crystal & symmetry & functional & compression modulus [GPa] \\
\hline
AlGaZn$_2$Sc & Imm2 & DFT (r2SCAN) & 91 \\
Bi$_4$Cu$_2$Mg$_2$Ba$_3$ & P$\bar{3}$m1 & PET-MAD-S 1.6 (machine-learned potential) & 39 \\
CuNO$_3$ & R$\bar{3}$c & vdW-DF2 & 61 \\
GaGe$_2$Sb & I$\bar{4}$2d & DFT (PBEsol) & 56 \\
BiAuKRb & Ama2 & hybrid DFT (HSE06) & 15 \\
NiVTi$_2$ & P4/mmm & PET-OMat-S (machine-learned potential) & 140 \\
Sr5CaGa4As8 & C2 & PET-MAD-S 1.6 (machine-learned potential) & 47 \\
Al$_3$CuAuNiZr$_3$ & P$\bar{6}$ & DFT (PBEsol) & 142 \\